Sr2InTaO6 (I4/m), (100) surface; r2SCAN; γ_surf 1.32 J/m^2
tetragonal hafnia, (101) surface plane; r2SCAN; γ_surf 1.31 J/m^2